With PBEsol, we obtain for KNaSe (P4/nmm) (remark: without LO-TO splitting) a highest phonon wavenumber at q = 0 (without LO–TO splitting) of 208 cm⁻¹.
Calculations on B2Cl3I3 (Pm) with LDA yield a bulk elastic modulus of 9 GPa.
Calculations on HfSiCSn (P3m1) with r2SCAN yield an E_form of 0.51 eV per atom.
With PBEsol, we obtain for TaVW2 (P2/m) (lattice parameters set to TaNbW2 values) a dimensionless electron–phonon coupling λel-ph of 0.522 and a mean free path of electrons at 300 K of 6.766 nm.
With PET-MAD-S 1.6+D3(BJ) (machine-learned potential), we obtain for HfRuBr6 (P-31m) an average volume per atom of 28.5 Å^3/atom.
Calculations on Tl2SBr2Cl4 (I4/mmm) with PBEsol (remark: doubtful: the cell and its end members may not have kept one structure) yield an alloy formation enthalpy from the Fm-3m parent compounds Tl2SCl6 and Tl2SBr6 of 1.556 meV/atom.
With LDA, we obtain for HfNbC (R3m) a mean density of states in a window of roughly ±0.2 eV centred on EF of 0.640 states/eV per atom and an average band velocity magnitude at EF of 3.909 10⁵ m/s.
With r2SCAN+rVV10+SOC, we obtain for HfTa3P4 (Pm-3m) (remark: doubtful) a mean density of states in a window of roughly ±0.2 eV centred on EF of 0.673 states/eV per atom.
With r2SCAN+D3(BJ), we obtain for MgHg2SeTe2 (P3m1) an E_form of -0.46 eV per atom.
Calculations on ordered Ga0.5Al0.5N (R3m) (uniaxially strained by -0.5% along [11-20]) with r2SCAN yield a mean transverse strain ε_trans of 0.118 %.
With LDA, we obtain for MnIn (P4/mmm) a mean density of states in a window of roughly ±0.2 eV centred on EF of 0.572 states/eV per atom, an average band velocity magnitude at EF of 4.352 10⁵ m/s, a degree of spin polarisation around EF of -32.81 % and a maximum site-projected spin moment of 2.510 μ_B.
Calculations on ZnRh2NiC (P4/mmm) with HISS yield a computed bandgap energy of 0.00 eV.